## RbLiBr2 (space group P4/nmm)
HISS results
calculated maximum bandgap in the neighbourhood of the Fermi energy: 5.519 eV
calculated HOMO-LUMO gap: 5.519 eV

## fcc Rh, Sn substitutional, substitution level 1/27
r2SCAN results
N(E) within ~0.4 eV of EF: 1.365 states/eV per atom

## Pt3Fe2V, thin film exposing the (110) face, approximately 8 Å in thickness, {110}-oriented with respect to the parent tetragonal axes
PBEsol+DMFT results
largest paramagnetic-state d-shell local moment at long times: 2.818 μB
largest equal-time local magnetic moment of any d shell: 2.959 μB

## Ga3As2Sb (space group Cmc21, #36), (110) slab, 8.1 Å slab
r2SCAN results
ionization potential (IP): 5.24 eV